Simulation summary

Calculations on potassium tellurate(IV) (space group P-3, No. 147) with r²SCAN+rVV10 yield a theoretical density of 3.60 g cm⁻³, a ΔE vs. competing phases of 7 meV atom⁻¹ and a cohesive energy of 3.82 eV/atom.

With r²SCAN+rVV10, we obtain for rubidium trichlorostannate (space group Cmcm, No. 63) a theoretical density of 3.44 g cm⁻³, a ΔE vs. competing phases of 36 meV atom⁻¹ and a cohesive energy of 3.30 eV/atom.

Calculations on W4Al (space group I4/m) with PBE yield a theoretical density of 15.93 g cm⁻³, a ΔE vs. competing phases of 57 meV atom⁻¹, a cohesive energy of 7.40 eV/atom and a density of states at the Fermi level of 0.50 per eV per atom.

With LDA, we obtain for V₃RhH (space group P4₂/mmc, No. 131) a theoretical density of 7.95 g cm⁻³ and a density of states at the Fermi level of 0.78 per eV per atom.

Calculations on strontium metatantalate (space group P-31m, No. 162) (spin polarization neglected) with r2SCAN yield a theoretical density of 6.98 g cm⁻³ and a cohesive energy of 7.12 eV/atom.

With r2SCAN, we obtain for Li₅Pd₄ (space group P-3m1, No. 164) a theoretical density of 6.37 g cm⁻³, a ΔE vs. competing phases of 20 meV atom⁻¹, a cohesive energy of 3.07 eV/atom and a density of states at the Fermi level of 0.29 per eV per atom.

With r²SCAN+rVV10, we obtain for Cs2KSb (space group P63/mmc) a theoretical density of 3.60 g cm⁻³, a ΔE vs. competing phases of 13 meV atom⁻¹ and a cohesive energy of 1.89 eV/atom.

Calculations on Ba₂W₃As₃ (space group P-6m2, No. 187) with r²SCAN+rVV10 yield a theoretical density of 9.07 g cm⁻³, a ΔE vs. competing phases of 67 meV atom⁻¹, a cohesive energy of 5.50 eV/atom and a density of states at the Fermi level of 0.14 per eV per atom.